First-principles data

Oxygen displaced off-center from the aluminum lattice site in IrAl₃ in P6₃/mmc (2b sublattice of Al) was studied in r²SCAN + defect scattering theory (remark: not checked against measurements; the lattice has imaginary phonons in one or more functionals), where its direction-averaged residual resistivity per atomic percent in the dilute limit equals 82.5 μΩ cm per at.%, its Δρ0,a/c in the dilute limit equals 93.0 μΩ cm per at.% and its c-axis residual resistivity per atomic percent in the dilute limit equals 61.5 μΩ cm per at.%.
A Si atom (in SiH3; bonded to 3 H, and to O of the surface) of reacted SiH4 (split into SiH3 (on O) and H (on Ga)) on bare a-InGaZnO₄ (θ = 0.86 nm⁻²) was studied in HSE06 ΔSCF on r²SCAN+rVV10 geometries (remark: its lab check passed, but had no case like this; one small patch, and a learned potential made the glass; other products may be lower), where its Si 2p3/2 BE (vs. E_vac of the adsorbate-free surface, one-point calibration to experiment) equals 106.37 eV.
A surface Ru atom (bonded to 9 Ru, and to N of the adsorbate; level with the adsorbate-free surface's top heavy atom; one of 3 alike) beside the adsorbed product of the step N2H4 → NHNH2* + H* (N2H4 dissociates at a bond to H) on pristine Ru(0001) (θ = 0.99 nm⁻²) was studied in r²SCAN on r²SCAN+rVV10 geometries (remark: the product may have lower forms), where its net Bader charge of the ruthenium atom in the ground state equals 0.13 e, its Bader charge on core-ionised Ru, counting the hole's positive charge equals -0.16 e and its range of initial-state Ru 3d5/2 core-level shifts among like atoms (max − min) equals 0.07 eV.
The reaction BuPO3H2 → O2P(OH)Bu* + H* (by O-H scission; BuPO3H2 = butylphosphonic acid) on amorphous Ta2O5 with 4.7 OH per nm² (1.27 nm² cell, gas at 10 Pa) was studied in transition-state theory on ωB97M-V//r²SCAN+rVV10 (remark: r2SCAN+rVV10 missed its lab check on sticking probabilities; one patch of a glass that a learned potential made; the slab has a lower form; with estimated vibrations), where its log k (base 10, k in s⁻¹) for the surface reaction from the adsorbed state at 250 °C equals 10.4.
the C11b MoSi2(110) / about 10 Å of melt-quenched TiN / C11b MoSi2(110) junction (the lowest in energy of 3 small samples, listed from the bottom up, close-packed rows parallel) was studied in r²SCAN + Landauer transport (remark: this method missed its lab check on sharp joins of pure metals; a learned potential made the glass; sensitive to the cell, as the crystal has few channels), where its specific resistance equals 18.8 fΩ m², its mean probability of electron backscattering at the interface equals 68.2 % and its ballistic Landauer conductance per unit area equals 0.03624 ×10¹⁵ S/m².
Cu3Au-type Ir₃Zr (J ⟂ [10-1] within the (111) surface plane, single crystal, Fuchs-Sondheimer-type diffuse surfaces with p = 0) was studied in r²SCAN + a Boltzmann size-effect model (remark: not checked against measurements; its bulk resistivity comes from a calculation that missed its lab check), where its resistivity at 295 K for a film thickness of 5 nm equals 17.7 μΩ cm, its resistivity at 295 K for a film thickness of 10 nm equals 13.6 μΩ cm and its resistivity at 295 K for a film thickness of 20 nm equals 11.4 μΩ cm.
The reaction AlMe3 → AlMe2* + Me* (AlMe3 = trimethylaluminium) at a full inhibitor layer of bis(dimethylamino)dimethylsilane (bound by SiMe2(NMe2)2 → SiC4H12N* + C2H6N*; 1.3 per nm²) on bare W(110) (1.48 nm² cell) was studied in optB88-vdW//r²SCAN+rVV10 (remark: not checked against measurements), where its energy of the adsorbed products relative to the separated reactants equals -0.37 eV.
gaseous SnF3(NH2) (name: amidotrifluorotin) was studied in ωB97M-V//ωB97X-D3(BJ), where its nitrogen 2p content of the orbital vacated by vertical electron removal equals 87 %, its fluorine 2p content of the orbital vacated by vertical electron removal equals 5 % and its RMS radius of the vertically ionized orbital equals 1.2 Å.
Within r²SCAN, wurtzite GaN with 16.7% Lu on the cation sublattice ((0001) film, equibiaxial strain +2%, one SQS realization, cell contents Ga₄₀Lu₈N₄₈) (remark: the same calculation in r2SCAN+rVV10 missed its lab check) is found to have an ε∞ perpendicular to c of 5.76 and a high-frequency dielectric constant parallel to the c axis of 5.81.
a freestanding ZrO₂ membrane with (001) faces and 2 cation layers, derived from the antipolar orthorhombic Pbca polymorph (hkl relative to a 10.1 Å × 5.3 Å × 5.1 Å cell, unpassivated) was studied in PBEsol on r²SCAN+rVV10 geometries (remark: not checked against measurements; the film left that phase as it relaxed, and what it became depends on the search), where its surface excess energy per unit area relative to the parent crystal, averaged over both sides equals 1.285 J/m^2, its ΔE_tot w.r.t. the bulk P21/c phase equals 1103.2 meV per cation and its absolute electrostatic potential energy difference between the vacuum regions on either side of the slab equals 0.00 eV.
Tricarbonyl(trimethylenemethane)ruthenium adsorbed on a full inhibitor layer of butanethiol (bound by BuSH + OH* → C4H9S* + H2O; 5.6 per nm²) on Cu₂O(100) slab with 5.6 bridge-bonded OH per nm² (native Cu oxide model) (1.43 nm² surface unit cell) was studied in r²SCAN+rVV10 (remark: not checked against measurements), where its adsorption energy of the intact molecule, negative when bound equals -0.38 eV.
gaseous SnMe2(NH2)2 (name: diamidodimethyltin) was studied in ωB97M-V//ωB97X-D3(BJ) (remark: the ion is at best metastable), where its Sn 5p contribution to the orbital occupied by the extra electron at the optimized anion geometry equals 33 %, its N 2p contribution to the orbital occupied by the extra electron at the optimized anion geometry equals 29 %, its Sn 5s contribution to the orbital occupied by the extra electron at the optimized anion geometry equals 18 %, its H 1s contribution to the orbital occupied by the extra electron at the optimized anion geometry equals 5 %, its contribution from outside the free atoms' occupied shells to the extra electron's orbital in the optimised anion equals 11 % and its r_rms of the extra electron's orbital in the relaxed anion equals 2.5 Å.
Within r²SCAN, amorphous Ni₅₀Ta₅₀ with one Ni atom replaced by Mo (avg. over sites) (remark: a learned potential made the glass) is found to have an atoms-in-molecules (AIM) charge on Mo of -0.24 e, a V_Bader(Mo) of 16.3 Å^3, a magnetic moment of Mo of 0.0 μ_B and a distance from Mo to its nearest neighbor of 2.44 Å.
the decomposition of chemisorbed or physisorbed N(CH₃)₃ to surface-bound CH₃N(CH₂)CH₃ and H on Al/Ni-terminated NiAl(110) was studied in rev-vdW-DF2 (remark: this method missed its lab check), where its activation energy from the adsorbed reactant equals 1.29 eV and its transition-state energy referenced to the vapour-phase reactant equals 0.28 eV.
An O atom (bonded to 1 In and 2 Ga; 3.11 Å from the defect) at an O vacancy holding two H (charge 0; as two H on metals; the missing O was bonded to 1 In and 3 Zn; nearest metals Zn at 1.8 Å, In at 2.1 Å, Zn at 2.1 Å, Zn at 2.6 Å and Zn at 3.5 Å) in In-Ga-Zn oxide (amorphous, 1:1:2 metal atomic ratio) was studied in r²SCAN (remark: not checked against measurements; a learned potential made the glass; with the core hole its sign may differ), where its O 1s BE shift (initial state only) vs. mean O BE of the defect-free film equals 0.01 eV and its change in the atom's initial-state O 1s binding energy on introducing the defect equals 0.07 eV.
Within ωB97M-V//r²SCAN+rVV10, the ligand transfer O* + NbCl5 → O-NbCl4* + Cl*, which hands Cl to a top Al atom (originally bonded to 3 O) on bare (0001) surface of α-Al₂O₃ (surface unit cell of 1.37 nm²) (remark: not checked against measurements; a higher saddle may lie on the way) is found to have an Ea from the adsorbed state of 0.10 eV, a saddle-point energy relative to the separated reactants of -3.03 eV, an Eb,rev of 0.67 eV and an overall barrier (largest rise from any state to a later one) of 0.10 eV.
Within transition-state theory on HSE06-D3(BJ)//r²SCAN+rVV10, tricarbonyl(1,3-cyclohexadiene)ruthenium adsorbed on a full inhibitor layer of (dimethylamino)trimethylsilane (bound by SiMe3(NMe2) + H* → SiC3H9* + C2H7N; 2.8 per nm²) on a-SiO₂ with an OH site density of 4.1 sites/nm² (1.45 nm² surface unit cell) (remark: not checked against measurements; one patch of a glass that a learned potential made; the slab has a lower form; with estimated vibrations) is found to have a log10 k_des (k_des in s⁻¹) for desorption of the intact molecule at 150 °C of 12.6.
One impact of a neutral 14.3 eV Xe atom on bare Pt(111) surface (incidence angle 45° from the surface normal, impact parameters 0.70 and 1.57 Å to two top-layer Pt atoms, slab at 0 K, depth measured from the topmost host atom, positive inward) was studied in r²SCAN molecular dynamics (remark: one trajectory, not a mean), where its rise in potential energy 296.1 fs into the simulation equals 4.50 eV.
Within ωB97M-V/C-PCM//B3LYP-D4, the aqueous cleavage of the Zr-O bond of Zr(OH)3-OZr(OH)3 (a cluster model of ZrO2) by HO2⁻ (keeping its O-O bond) (3 further explicit waters, etchant at 1 mol/L, an alternative to the lowest path found, a path on which the metal first binds the new group) (remark: this method missed its lab check; the metal has fewer neighbors than in many solids, so may react far more easily than its film; the metal may hold too few waters; ωB97M-V's barriers on metals are below measured ones; forms with a further bridge, which can be much lower, were left out) is found to have a largest free energy barrier at 25 °C measured from the reactants or any preceding minimum of 62.0 kJ/mol.
wurtzite AlN alloyed with Zn and Si at 8.33% and 8.33% of the cation sites, respectively ((0001) film, equibiaxial strain +1%, one SQS realization, cell contents Al₄₀Zn₄Si₄N₄₈) was studied in r²SCAN+rVV10 (remark: this method missed its lab check), where its square of the thickness-mode electromechanical coupling factor kt equals 7.6 %.
Within HSE06 on r²SCAN geometries, a Ga atom (bonded to 4 O; 3.51 Å from the defect) at interstitial H (charge -1; as H on metal; nearest metals Zn at 1.7 Å, Zn at 1.7 Å, Zn at 2.6 Å, Ga at 2.6 Å and Zn at 3.4 Å) in a-GaZnO (Ga:Zn = 1:2) (remark: such values missed their lab check; a learned potential made the glass; usually not the lowest form at this charge) is found to have a ⁷¹Ga C_Q of -13.2 MHz.
a complex of added chlorine and a trivalent carbon center (back-bonded to three Si) near the interface in SiO₂-covered polar-face 4H-SiC (1.0 Å deep in 4H-SiC, interface 2, C-face (000-1) 4H-SiC/SiO₂) was studied in r²SCAN (remark: one site in one model; shallow levels aren't counted; a lower structure may be missing), where its stable net charge throughout the forbidden gap of the 4H polytype of SiC equals 0.00 e.
the reaction AlH2(dmap)* → AlH2* + dmap* on Cu(111) (dmap: 1-dimethylamino-2-propoxide) was studied in harmonic transition-state theory on rev-vdW-DF2 (remark: this method missed its lab check on barriers; only an estimate, as no saddle converged; further bonds break past the saddle), where its log10 of the rate constant of the forward reaction in s⁻¹ at 200 °C equals -7.9, its log10 of the rate constant of the forward reaction in s⁻¹ at 300 °C equals -4.3, its log10 of the rate constant of the forward reaction in s⁻¹ at 400 °C equals -1.8, its log10(k_rev/s⁻¹) at 300 °C, per site at unit coverages equals 6.9 and its base-10 logarithm of the reactive sticking coefficient at 300 °C equals -8.0.
Within optB88-vdW//rev-vdW-DF2, MoO(NH3)Cl adsorbed on Mo/N-terminated β-Mo2N(001) (remark: the same calculation in rev-vdW-DF2 missed its lab check) is found to have an energy of formation from Mo(s), HCl(g), NH₃(g), H₂O(g) and H₂(g) of -3.79 eV.
Within rev-vdW-DF2, an adatom of F on free-standing monolayer 1T-SnS2 (remark: the same atoms are lower as another defect; such values missed their lab check) is found to have an ε(+1/−1) − Ev of 0.88 eV, an Ec − ε(+1/−1) of 0.61 eV and a (+1/-1) charge transition level relative to the vacuum level of -6.07 eV.
Within RPBE, ordered Se-for-Si substitution (1 per 16 Si sites) in elemental silicon in Fd-3m (cell formula Si₁₅Se, SG F-43m, charge 0, tensile axis [111], other σij = 0) (remark: the structure may change to another form before the highest stress) is found to have a true axial stress σt under 20% tensile strain of 12.0 GPa.
Within rev-vdW-DF2//r²SCAN+rVV10, the reaction AlCl3(g) → AlCl2* + Cl* (dissociative adsorption; AlCl2 goes to the N rest atom and Cl to the Ga adatom) at an adatom and the nearest rest atom (bare Ga and bare N) on clean GaN(000-1)-2×2 with Ga adatoms (1.05 nm² cell) (remark: not checked against measurements) is found to have a pre-reaction adsorption energy, negative when bound of -3.99 eV and an energy of the product relative to the separated reactants of -4.31 eV.
The reaction Mo(MeCp)(CO)2(NO) → Mo(MeCp)(CO)(NO)* + CO (Mo(MeCp)(CO)2(NO) = dicarbonyl(methylcyclopentadienyl)(nitrosyl)molybdenum) on amorphous Si₃N₄ film surface with NH₂ and NH site densities of 4.3 and 4.3 nm⁻², respectively (1.16 nm² supercell, gas pressure 10 Pa) was studied in transition-state theory on r²SCAN+rVV10 (remark: not checked against measurements; its edge-sharing tetrahedra may be unusually reactive; one patch of a glass that a learned potential made; the slab has a lower form), where its Arrhenius activation energy for desorption of the gaseous product at 250 °C equals 0.11 eV, its log10 of the pre-exponential of the product desorption step in s⁻¹ at 250 °C equals 13.8 and its lg(k_des/s⁻¹) for gaseous product desorption, T = 250 °C equals 12.8.
Within harmonic transition-state theory on RPBE//rev-vdW-DF2, the decomposition of chemisorbed or physisorbed SiHI to surface-bound SiI and H on Co/Si-terminated CoSi(100) (remark: a bond is so stretched that an adsorbate may be little more than its pieces) is found to have a log10 of the rate constant of the forward reaction in s⁻¹ at 200 °C of 12.1, a log10 of the rate constant of the forward reaction in s⁻¹ at 300 °C of 12.2 and a log10 of the rate constant of the forward reaction in s⁻¹ at 400 °C of 12.3.
The reaction Si-CH3 + HF → Si-F + CH4 of one molecule with one Si-CH3 bond in OSG (SiCOH) with one methyl group per Si atom (modeled as Si₂₂C₂₂O₃₃H₆₆) (at a typical Si–C linkage of 1.84 Å, target Si bonded to 3 O and 1 C, leaving C to 3 H and 1 Si, with Si–C–X angles of 110°, 111° and 113°) was studied in PBE0-D3(BJ) on r²SCAN+rVV10 geometries (remark: the glass is a bond-switching model), where its calculated Eg (Γ point, unreacted cell without the molecule) equals 7.65 eV, its calculated Γ-point band gap of the supercell in the pre-reaction complex equals 7.67 eV, its calculated zone-centre energy gap of the cell at the reaction's saddle point equals 7.67 eV and its calculated Γ-point band gap of the product supercell equals 7.63 eV.
a stack of amorphous SiO2 on β-Ga2O3(-201) (interface 1) was studied in r²SCAN (remark: one small model of the interface; the same calculation in HSE06 missed its lab check), where its valence band offset (VBM of β-Ga2O3 less that of amorphous SiO2) equals 0.87 eV and its conduction band offset (CBM of amorphous SiO2 less that of β-Ga2O3) equals 2.47 eV.
Zn on In's site next to interstitial H in bixbyite In2O3 in Ia-3 (charge 0, on the In site with 6 O at 2.13 to 2.23 Å) was studied in r²SCAN (remark: such values missed their lab check), where its initial-state O 1s core-level binding energy shift relative to the pristine crystal for an atom 4.0 Å from the defect center equals 0.19 eV, its oxygen 1s initial-state core-level shift (CLS) in binding energy with respect to the pristine crystal, for the one atom with the lower value among 2 inequivalent types 4.1 Å from the center of the defect equals 0.04 eV and its initial-state ΔEB(O 1s) w.r.t. perfect crystal (one atom at r = 4.1 Å from defect center, higher-valued of 2 site types at this r) equals 0.19 eV.